DFT results

crystal, space group, case, theory, DOS within ~0.4 eV of EF [states/eV per atom]
V6IrGe, Pm-3, "neutral Ir vacancy, 32-atom cell", r²SCAN, 1.045
Ta5W2VC8, Cm, "neutral C vacancy (next to 2 Ta, 2 V and 2 W), 48-atom cell", HSE06, 0.297